{"formula": "Ta3W2C5", "sg": "Immm", "xc": "PBE", "longest distance from W to its first shell of neighbours [Å]": 2.235}
{"formula": "3R-MoSSe", "sg": "R3m, #160", "case": "+1% uniaxial deformation along [11-20]", "xc": "rev-vdW-DF2", "hole mass (harmonic mean over directions) [m_e]": 0.820, "energy relative to the unstrained cell [meV/atom]": 1.039, "uniaxial stress, positive in tension [GPa]": 1.710}
{"formula": "In4TeSeS2", "sg": "R3m, #160", "case": "under +2.25% shear between [1-100] and [0001]", "xc": "LDA", "energy relative to the unstrained cell [meV/atom]": 0.487, "shear stress [GPa]": 0.238}
{"formula": "W3Mn3Pt2", "sg": "P-6m2, #187", "xc": "MACE-MPA-0 (machine-learned potential)", "elastic constant C44 [GPa]": 66.62, "Poisson's ratio (Hill average)": 0.328, "longitudinal speed of sound in a polycrystal [km/s]": 4.298, "transverse speed of sound in a polycrystal [km/s]": 2.175, "elastic Debye temperature [K]": 295.9}